[DFT (PBEsol)] tetragonal Co1 Fe12 Pt3 in No. 123: D_calc = 11.20 g/cm^3, mean nearest-neighbour (NN) spacing = 2.495 Å, cell length a = 3.991 Å, c lattice constant = 12.23 Å, mean distance between the iron site and the 12 closest atoms = 2.616 Å
[HSE06 hybrid DFT] BeHg3S4 in P-43m, +2.4% biaxial strain in the (001) plane: D_calc = 6.712 g/cm^3, mean nearest-neighbour (NN) spacing = 2.315 Å, shortest Hg–neighbor distance in the first coordination shell = 2.570 Å, longest Hg bond length in the first coordination shell = 2.585 Å, lattice strain perpendicular to the (001) planes = -3.087 %